Simulation summary

gas-phase reaction Al(acac)I2 → Al(CH3C(O)CHC(CH2)O)I + HI, acac: acetylacetonate by r2SCAN+rVV10//PBE0-D3(BJ) (remark: not checked against measurements) → reaction enthalpy at 298 K 287.2 kJ/mol
gas-phase reaction Al(EtCp)I2 → Al(EtCp)I + I by PBE0-D3(BJ) (remark: not checked against measurements) → reaction enthalpy at 298 K 307.5 kJ/mol, reaction entropy at 298 K and 1 bar 139 J/(mol K)
reaction TaBr5(g) + Si2H6(g) → Ta(SiH3)Br4(g) + SiH3Br(g) by r2SCAN-D4//ωB97X-D3(BJ) (remark: not checked against measurements) → reaction enthalpy at 298 K 37.9 kJ/mol
gas-phase reaction AlH2(SiH3) → AlH + SiH4 by PBE0-D3(BJ) (remark: not checked against measurements) → reaction enthalpy at 298 K 126.4 kJ/mol, reaction entropy at 298 K and 1 bar 90 J/(mol K)